[r2SCAN] Ga2Al2As3Sb (Cm), neutral Sb vacancy (site 1 of 2), 48-atom cell: average outward breathing displacement of the defect's nearest neighbours = -0.393 Å, maximum change in position of a host atom = 0.606 Å
[r2SCAN] BaV₂F₆ (P-31m), neutral vacant vanadium site, 27-atom cell (remark: not the ground state): average outward breathing displacement of the defect's nearest neighbours = 0.408 Å, maximum change in position of a host atom = 0.474 Å
[r2SCAN] HgZn₇S₄Te₄ (P3m1), neutral vacant S site (site 4 of 4), 48-atom cell: average outward breathing displacement of the defect's nearest neighbours = -0.175 Å, maximum change in position of a host atom = 0.888 Å
[r2SCAN] Ba₂TiMoO₆ (I4/mmm), neutral vacant Ba site, 30-atom cell: average outward breathing displacement of the defect's nearest neighbours = 0.015 Å, maximum change in position of a host atom = 0.103 Å
[PBEsol] HfCoNi₄ (F-43m), neutral Co antisite on the Hf site, 24-atom cell: average outward breathing displacement of the defect's nearest neighbours = -0.059 Å, maximum change in position of a host atom = 0.162 Å
[r2SCAN] Ag₄Al₇ (P1), neutral Al antisite on the Ag site (site 3 of 4), 33-atom cell: average outward breathing displacement of the defect's nearest neighbours = -0.013 Å, maximum change in position of a host atom = 0.059 Å
[r2SCAN] CaMg₈Rh₄ (C2/m), neutral Mg antisite on the Rh site, 26-atom cell: average outward breathing displacement of the defect's nearest neighbours = 0.097 Å, maximum change in position of a host atom = 0.186 Å
[r2SCAN] CaYNi₂As₂ (P6₃/mmc), neutral Ca antisite on the As site, 36-atom cell: average outward breathing displacement of the defect's nearest neighbours = 0.160 Å, maximum change in position of a host atom = 0.321 Å
[r2SCAN] InGa₃As₄ (P3m1), neutral vacant In site, 32-atom cell: average outward breathing displacement of the defect's nearest neighbours = -0.331 Å, maximum change in position of a host atom = 0.381 Å
[r2SCAN] Cd₅HgS₄Se₂ (P3m1), neutral vacant Cd site (site 4 of 5), 36-atom cell: average outward breathing displacement of the defect's nearest neighbours = -0.021 Å, maximum change in position of a host atom = 0.128 Å
[r2SCAN] Ge₅Si (C2), neutral vacant Ge site (site 2 of 6), 48-atom cell: average outward breathing displacement of the defect's nearest neighbours = -0.266 Å, maximum change in position of a host atom = 0.431 Å
[r2SCAN] LiInPb2O6 (R3), neutral In-on-Pb antisite (site 2 of 2), 30-atom cell: average outward breathing displacement of the defect's nearest neighbours = -0.011 Å, maximum change in position of a host atom = 0.060 Å
[r2SCAN] Sc₂PtPd (P4/mmm), neutral vacant Pd site, 32-atom cell: average outward breathing displacement of the defect's nearest neighbours = -0.043 Å, maximum change in position of a host atom = 0.043 Å
[PBEsol] In₂GaP₃ (Pmm2), neutral In antisite on the P site (site 1 of 4), 24-atom cell: average outward breathing displacement of the defect's nearest neighbours = 0.166 Å, maximum change in position of a host atom = 0.180 Å
[r2SCAN] Ba2CaTaO6 (C2/m), neutral Ba vacancy, 30-atom cell: average outward breathing displacement of the defect's nearest neighbours = 0.145 Å, maximum change in position of a host atom = 0.392 Å
[r2SCAN] RhBiS2 (R-3m), neutral S-on-Rh antisite, 28-atom cell: average outward breathing displacement of the defect's nearest neighbours = 0.050 Å, maximum change in position of a host atom = 0.071 Å
[r2SCAN] Sc₄SeS₂ (R-3m), neutral vacant S site, 28-atom cell: average outward breathing displacement of the defect's nearest neighbours = -0.059 Å, maximum change in position of a host atom = 0.106 Å
[r2SCAN] HgZn₂S₂Se (P3m1), neutral vacant Zn site (site 1 of 4), 36-atom cell: average outward breathing displacement of the defect's nearest neighbours = -0.072 Å, maximum change in position of a host atom = 0.425 Å
[r2SCAN] MoIrCo₂ (P4/mmm), neutral Ir antisite on the Mo site, 32-atom cell: average outward breathing displacement of the defect's nearest neighbours = 0.002 Å, maximum change in position of a host atom = 0.011 Å
[r2SCAN] Mg₃ScNi₄ (P4/mmm), neutral vacant Ni site (next to 8 Mg and 6 Ni), 32-atom cell: average outward breathing displacement of the defect's nearest neighbours = 0.006 Å, maximum change in position of a host atom = 0.116 Å
[r2SCAN] Hf₂Cu₃Ga (Fmmm), neutral Hf antisite on the Cu site (site 2 of 2), 36-atom cell: average outward breathing displacement of the defect's nearest neighbours = 0.049 Å, maximum change in position of a host atom = 0.573 Å
[r2SCAN] CaAuAs (P31m), neutral As vacancy (next to 3 Au and 6 Ca), 27-atom cell: average outward breathing displacement of the defect's nearest neighbours = -0.062 Å, maximum change in position of a host atom = 0.126 Å
[PBEsol] UV2O6 (P-31m), neutral V vacancy, 27-atom cell: average outward breathing displacement of the defect's nearest neighbours = 0.171 Å, maximum change in position of a host atom = 0.178 Å
[r2SCAN] Nb₁₂Pd₃In (Pmmm), neutral vacant Pd site (site 2 of 2), 32-atom cell: average outward breathing displacement of the defect's nearest neighbours = -0.048 Å, maximum change in position of a host atom = 0.094 Å
[HSE06] HgZnS₂ (R3m), neutral vacant S site (next to 1 Hg and 3 Zn), 28-atom cell: average outward breathing displacement of the defect's nearest neighbours = -0.043 Å, maximum change in position of a host atom = 1.648 Å
[PBEsol] Zn7SeTe6 (R3m), neutral Te vacancy (site 1 of 6), 42-atom cell: average outward breathing displacement of the defect's nearest neighbours = -0.418 Å, maximum change in position of a host atom = 0.874 Å
[r2SCAN] Sr₂MgS₃ (P-3m1), neutral vacant Sr site, 24-atom cell: average outward breathing displacement of the defect's nearest neighbours = 0.086 Å, maximum change in position of a host atom = 0.112 Å
[r2SCAN] Be₁₇Ta₂ (R-3m), neutral vacant Be site (10-fold site), 38-atom cell: average outward breathing displacement of the defect's nearest neighbours = -0.024 Å, maximum change in position of a host atom = 0.052 Å
[r2SCAN] Mn₂FeTaO₆ (R3), neutral Mn antisite on the Fe site, 40-atom cell: average outward breathing displacement of the defect's nearest neighbours = 0.093 Å, maximum change in position of a host atom = 0.263 Å
[r2SCAN] Ge₇Si (P2₁/m), neutral Si antisite on the Ge site (site 5 of 7), 64-atom cell: average outward breathing displacement of the defect's nearest neighbours = -0.041 Å, maximum change in position of a host atom = 0.043 Å
[r2SCAN] Ba2Pt3Ga (Pmm2), neutral Ba vacancy (next to 4 Ga and 8 Pt), 24-atom cell: average outward breathing displacement of the defect's nearest neighbours = -0.011 Å, maximum change in position of a host atom = 0.146 Å
[r2SCAN] Ti₅Ga₂C₃ (R-3m), neutral vacant Ti site (site 1 of 3), 40-atom cell: average outward breathing displacement of the defect's nearest neighbours = 0.092 Å, maximum change in position of a host atom = 0.093 Å